First-principles data

| Formula | Space group | Theory | Result |
|---|---|---|---|
| Sr2BiRuO6 | C2/m | r2SCAN | cell volume per atom 14.3 Å³ per atom |
| TiV2O5 | Cc | r2SCAN+U | cell volume per atom 10.5 Å³ per atom |
| Tl2Sn2S3 | C2/c | HSE06 | computed smallest direct band-gap energy Eg,dir 1.37 eV |
| CdNiF5 | C2/c | r2SCAN+U | cell volume per atom 12.8 Å³ per atom |